First-principles data

Within HSE, Ga on As's site next to O on As's site in zinc-blende GaAs in F-43m (in its lowest form at each charge) (remark: the spin is unsure; it may have changed its form) is found to have a (+1/0) transition level above the valence band maximum under +2% biaxial (001) in-plane strain, for the lowest-energy orientation of 0.267 eV and a (+1/0) charge transition level above the VBM at -1% strain under uniaxial stress along [110], most favorable defect orientation of 0.310 eV.